First-principles data

Compound; Case; Functional; Remark; Result
Ni + Ni system (two neutral atoms in free space); state: lowest found, energy reference: free atoms; scalar-relativistic LDA; not checked against measurements; "V(r = 0.25 Å) 8283.9 eV; V(r = 0.3 Å) 5354.1 eV; V(r = 0.35 Å) 3656.0 eV; V(r = 0.4 Å) 2515.4 eV; V(r = 0.45 Å) 1715.1 eV; V(r = 0.5 Å) 1194.9 eV"
neutral He atom interacting with a neutral I atom in vacuum; state: lowest found, energy reference: free atoms; scalar-relativistic ωB97M-V; not checked against measurements; "V(r = 0.8 Å) 62.89 eV; V(r = 0.9 Å) 40.40 eV; V(r = 1 Å) 26.68 eV; V(r = 1.1 Å) 18.15 eV; V(r = 1.2 Å) 12.67 eV; V(r = 1.3 Å) 8.998 eV"
neutral Y atom interacting with a neutral In atom in vacuum; state: lowest found, energy reference: free atoms; scalar-relativistic PBE0; not checked against measurements; "V(r = 1.3 Å) 68.01 eV; V(r = 1.4 Å) 46.88 eV; V(r = 1.5 Å) 32.29 eV; V(r = 1.6 Å) 22.27 eV; V(r = 1.8 Å) 10.56 eV; V(r = 2 Å) 4.645 eV"
neutral Ni atom interacting with a neutral Rh atom in vacuum; state: lowest found, energy reference: free atoms; scalar-relativistic CCSD(T); "not checked against measurements; less sure, as one determinant describes the pair poorly"; V(r = 1.8 Å) -0.594 eV
neutral Rb atom interacting with a neutral Pd atom in vacuum; state: lowest found, energy reference: free atoms; scalar-relativistic Hartree-Fock; not checked against measurements; "V(r = 0.3 Å) 10252.6 eV; V(r = 0.35 Å) 6945.7 eV; V(r = 0.4 Å) 4942.7 eV; V(r = 0.45 Å) 3476.3 eV; V(r = 0.5 Å) 2496.8 eV; V(r = 0.6 Å) 1402.5 eV"
an isolated pair of neutral Ar and Co atoms; lowest electronic state found, relative to the separate atoms; scalar-relativistic CCSD(T); not checked against measurements; "V(r = 0.6 Å) 524.2 eV; V(r = 0.7 Å) 286.3 eV; V(r = 0.8 Å) 164.6 eV; V(r = 0.9 Å) 101.0 eV; V(r = 1 Å) 65.57 eV; V(r = 1.1 Å) 43.18 eV"
neutral Ge atom interacting with a neutral Se atom in vacuum; state: lowest found, energy reference: free atoms; scalar-relativistic r2SCAN; not checked against measurements; "V(r = 1.2 Å) 45.16 eV; V(r = 1.3 Å) 27.52 eV; V(r = 1.4 Å) 15.69 eV; V(r = 1.5 Å) 7.752 eV; V(r = 1.6 Å) 2.489 eV; V(r = 1.8 Å) -3.060 eV"
neutral Si atom interacting with a neutral Rh atom in vacuum; state: lowest found, energy reference: free atoms; scalar-relativistic r2SCAN; not checked against measurements; "V(r = 1.1 Å) 57.52 eV; V(r = 1.2 Å) 33.62 eV; V(r = 1.3 Å) 18.88 eV; V(r = 1.4 Å) 9.681 eV; V(r = 1.5 Å) 3.886 eV; V(r = 1.6 Å) 0.252 eV"